First-principles data

Compound, Case, Theory, Remark, ¹⁷O C_Q [MHz]
amorphous InGaZnO4, "O atom (bonded to 1 In, 1 Ga and 1 Zn; 2.73 Å from the defect) at an O vacancy holding two H (charge +2; as one H on metal and a hydroxyl; the missing O was bonded to 1 In, 1 Ga and 1 Zn; nearest metals Zn at 1.9 Å, Ga at 2.0 Å, In at 2.5 Å, Ga at 2.7 Å and Ga at 3.1 Å)", LAK on r²SCAN geometries, such values missed their lab check; a learned potential made the glass, 4.26